DFT results

Cd replacing Ga in zincblende GaBi (1-in-16 replacement) was studied in GGA-PBEsol, where its density of states within about 0.4 eV of the Fermi energy equals 0.148 states/eV per atom. Within GGA-PBE, the (110) facet of orthorhombic NiCu3 [No. 47] (4.2 Å thick film) (remark: doubtful) is found to have a density of states within about 0.2 eV of the Fermi energy of 0.721 states/eV per atom. Within r²SCAN, cubic Ta2NbIr [No. 225] is found to have a density of states within about 0.2 eV of the Fermi energy of 0.377 states/eV per atom and a mean carrier speed at the Fermi energy of 3.426 10⁵ m/s. The (001) facet of orthorhombic Ti2CrN3 [No. 71] (13.2 Å thick film) was studied in r²SCAN (remark: doubtful: it includes the strain energy of another functional's geometry), where its surface energy equals 2.74 J m-2. Within GGA-PBE, a neutral O vacancy defect (site 6 of 6) in orthorhombic HfZr3O8 [No. 25] (vs. pure elements, 24 atoms/cell) (remark: doubtful: it includes the strain energy of another functional's geometry) is found to have a defect formation energy of 5.71 eV. Within GGA-PBEsol, La4N3F3 [P2/m] is found to have a unit-cell edge length a of 6.032 angstrom, a unit-cell edge length b of 3.962 angstrom, a length of lattice vector c of 7.124 angstrom, a density of 6.385 g cm⁻³, an average nearest-neighbor distance of 2.432 angstrom and a conventional unit cell angle β of 90.26 degrees. The (100) facet of t-ZrO2 (5.3 Å thick film) was studied in HSE06@PBE, where its ionization potential (IP) equals 5.70 eV. Sn3N4 [P31c] was studied in HSE03, where its theoretical largest energy gap near the Fermi level equals 1.326 eV and its theoretical ε(lowest unoccupied) − ε(highest occupied) equals 1.326 eV. As measured, Sn3N4 (γ, spinel, Fd-3m) has a band gap of 1.55 eV. Th2Al [I4/mcm] was studied in GGA-PBEsol, where its cell volume per atom equals 27.0 Å3/atom. The (010) facet of monoclinic Ga3AlP2As2 [No. 8] (7.9 Å thick film) was studied in GGA-PBEsol, where its electron affinity (EA) equals 4.21 eV. Within HSE06@PBE, the (110) facet of zincblende SiGe (H-capped slab of thickness 15.9 Å) is found to have an ionization potential (IP) of 4.83 eV. The (11-20) facet of rhombohedral Li2NbBiO6 [No. 148] (10.4 Å thick film) was studied in r²SCAN, where its surface energy equals 1.09 J m-2. trigonal K3MgCd2F9 [No. 164] was studied in GGA-PBEsol, where its ΔEf equals -2.69 eV/atom. Within GGA-PBEsol, a (11-20) slab of TiN (thickness ~7 Å, Cr replacing the outermost Ti atoms) is found to have a density of states within about 0.2 eV of the Fermi energy of 0.483 states/eV per atom and a spin polarisation near the Fermi level of 11.16 %. The (110) surface of LaPtGe [I41md] (6.1 Å film) was studied in r2SCAN+rVV10, where its workfunction equals 3.63 eV. Within GLLB-SC, orthorhombic SnGeSSe [No. 26] is found to have a me* of 0.33 m_0.